Computed values

| Crystal | System | Functional | Remark | Stable defect charge at E_F − E_V = 0, with E_V that of Al₀.₂₅Ga₀.₇₅N [e] | Charge state with the lowest formation energy for E_F at the CBM of Al₀.₂₅Ga₀.₇₅N [e] |
|---|---|---|---|---|---|
| near-interface N dangling bond with two Si back bonds for Si₃N₄ on polar-oriented Al₀.₂₅Ga₀.₇₅N | 5.4 Å into the amorphous Si3N4 from interface 1, the metal face, (0001), of Al0.25Ga0.75N against Si3N4 | DFT-HSE06 | one site in one model; shallow levels aren't counted | 1 | -1 |